Simulation summary

TaCu2O4 (space group P-1), (010) surface / r2SCAN+U+rVV10 / ionization potential: 5.65 eV